r2SCAN+rVV10 gives an atomically thin sheet of Br4CrLi in P2/m, #10 (2 layers thick) a mean electron effective mass of 1.10 electron masses.
DSH predicts that neutral interstitial Cu in Br6CdK4 in R-3c, #167 (periodic cell with 44 atoms) has a calculated widest gap near the Fermi level of 3.658 eV, a calculated gap between filled and empty levels of 2.171 eV, a net spin moment of the cell of 1 μB and a largest spin moment on one atom of 0.347 μB.
HSE gives a neutral Ni vacancy defect (site 1 of 2) in ILiNi2O6 in R3, #146 (periodic cell with 40 atoms) a calculated widest gap near the Fermi level of 2.269 eV, a calculated gap between filled and empty levels of 0.000 eV, a net spin moment of the cell of 0.000 μB and a largest spin moment on one atom of 1.732 μB.
GGA-PBEsol predicts that neutral Si on the Ge site (site 2 of 8) in Ge4SiSn in Pm, #6 (periodic cell with 24 atoms) has a density of states within about 0.4 eV of the Fermi level of 0.078 states/eV per atom.
r2SCAN+SOC gives Zr6GaAl in P-6m2 a density of states within about 0.4 eV of the Fermi level of 0.837 states/eV per atom.
HSE gives the (10-10) surface plane of wurtzite CdO (t_film = 12.6 Å) a calculated smallest direct gap of 1.278 eV. In the lab, CdO (Fm-3m) shows a smallest direct gap of 2.29 eV (polycrystal, optical, degenerate n-type, annealed at 1000 C, Burstein-shifted, photocurrent spectroscopy).
SOGGA gives ordered Ba0.5Sr1.5SnTe3 in P1, #1 (remark: doubtful: it includes the strain energy of another functional's geometry) an energy of mixing from Ba2SnTe3 and Sr2SnTe3 in the C2/c structure of 6.299 meV/atom.
HSE predicts that SrHfIr2Al in I-4m2 has a density of states within about 0.4 eV of the Fermi level of 0.416 states/eV per atom.
HSE gives the (100) surface plane of Co4Ge6Zr in I-42m, #121 (t_film = 9.2 Å) a calculated band gap of 0.00 eV.
GGA-PBEsol gives PtIn5 in P21/m a density of states within about 0.4 eV of the Fermi level of 0.401 states/eV per atom, a shear modulus (Hill average) of 16.72 GPa, a Young's modulus (Hill average) of 46.03 GPa, a Poisson's ratio (Hill average) of 0.376, a longitudinal speed of sound in a polycrystal of 3.017 km/s and a transverse speed of sound in a polycrystal of 1.344 km/s.
r2SCAN+SOC predicts that Zr4FeCo in I422 has a density of states within about 0.4 eV of the Fermi level of 0.937 states/eV per atom.
rVV10 gives a neutral O vacancy in RbVOBr4 in C2 (28-atom cell, from the pure elements) a formation energy of 2.71 eV.